| Compound | Space group | Functional | Li K-edge XANES first-peak cross section (BSE) [Mb] |
|---|---|---|---|
| Be2 H3 I2 Li1 | P321, no. 150 | the Bethe-Salpeter equation for an X-ray absorption spectrum (on r2SCAN's bands) | 16.75 |
| H6 Ir1 Li1 Rb2 | Fm-3m, no. 225 | the Bethe-Salpeter equation for an X-ray absorption spectrum (on r2SCAN's bands) | 19.14 |
| Cs2 H6 Li1 Y1 | Fm-3m, no. 225 | the Bethe-Salpeter equation for an X-ray absorption spectrum (on r2SCAN's bands) | 16.83 |
| Li(NH3)I | Cmc21 | the Bethe-Salpeter equation for an X-ray absorption spectrum (on r2SCAN's bands) | 15.18 |
| B1 H4 Li1 | P213, no. 198 | the Bethe-Salpeter equation for an X-ray absorption spectrum (on r2SCAN's bands) | 14.2 |
| F2 H1 Li1 | R-3m, no. 166 | the Bethe-Salpeter equation for an X-ray absorption spectrum (on r2SCAN's bands) | 8.100 |
| H1 Li1 O1 | P4/nmm, no. 129 | the Bethe-Salpeter equation for an X-ray absorption spectrum (on r2SCAN's bands) | 3.180 |